Calculated properties

Task: estimate the DFT (LDA) result for trigonal Ti2Mo2SeTe7 [P3m1, #156] (biaxially strained by -0.8% in the (0001) plane).
Answer: volume 24.1 Å³/atom

Q: What does MACE-MPA-0 (machine-learned potential) give for TaNb3P4 [Pmmm]?
A: The volume is 15.1 Å³/atom.